HSE06 gives ordered Hg0.4Cd0.6Se0.2S0.8 in I-4m2 a calculated minimum direct band gap of 1.04 eV, a calculated band gap with SOC of 0.98 eV and a calculated minimum direct band gap with spin-orbit coupling of 0.98 eV.

r2SCAN predicts that Sc5AsS4 in Immm has an elastic tensor component C11 of 178 GPa, an elastic tensor component C12 of 33.8 GPa, an elastic tensor component C13 of 93.7 GPa, an elastic tensor component C22 of 242 GPa, an elastic tensor component C23 of 34.3 GPa and an elastic tensor component C33 of 178 GPa.

r2SCAN with spin–orbit coupling gives CuScOSe in P2221 a spin splitting of the valence band of 18 meV, a valence-band linear Rashba/Dresselhaus spin-splitting coefficient of 0.37 eV Å and an energy separation of the spin-split conduction bands of 2 meV.

r2SCAN+U gives CoTiRuO6 in P-31c a D(EF) of 0.29 per eV per atom.

r2SCAN predicts that ScMgSn2 in P4/mmm has an asymmetry parameter of the electric field gradient at Sn of 0.78.

HSE06 predicts that ZrSnO4 in Cmmm has a calculated band gap of 3.9 eV.

r2SCAN gives YV2Fe5Co5 in Imm2 an Y 4d partial density of states at the Fermi level per eV per Y atom of 0.51, a V 3d partial density of states at the Fermi level per eV per V atom of 1.21, a Fe 3d partial density of states at the Fermi level per eV per Fe atom of 0.47 and a Co 3d partial density of states at the Fermi level per eV per Co atom of 0.90.

r2SCAN+rVV10 gives IrTe6Br3 in R-3c a mn* parallel to the (001) plane of 0.76 m0 and a conduction-band effective mass along c of 0.24 m0.

r2SCAN predicts that KLiTiO3 in Cmcm has an elastic tensor component C44 of 28.1 GPa, an elastic tensor component C55 of 0.1 GPa and an elastic tensor component C66 of 27.8 GPa.

r2SCAN gives CsTeF5 in Pnma a formation energy per atom of -2.6 eV per atom.

r2SCAN+rVV10 predicts that NaBiTe2 in R-3m has a formation energy per atom of -0.6 eV per atom.

r2SCAN gives Sr2Au4ZnIn3 in P-4m2 a σ_abs/V for a small spherical nanoparticle in water at λ = 400–700 nm of 24 μm²/μm³ and a σ_abs/V for a small spherical nanoparticle in water at λ = 700–1350 nm of 4.5 μm²/μm³.

r2SCAN predicts that CaZnSn in P6_3mc has a density of states at the Fermi level with spin-orbit coupling of 0.09 per eV per atom.

r2SCAN gives LiGa2NbO6 in C2/c a number of 2p electrons per oxygen atom in filled states of 4.9 and an oxygen 2p band centre (filled states only, valence band top at zero) of -2.19 eV.

r2SCAN predicts that Cu4P3Se4 in P-1 has a formation energy per atom of -0.2 eV per atom.

r2SCAN+U predicts that Li4CrO4 in Cmcm has a 300 K effective density of valence-band states NV of 1.3e+20 cm^-3, an energy offset ΔE to the next same-spin valence band of 0.34 eV and a magnitude of the VBM offset between spin channels of 2.14 eV.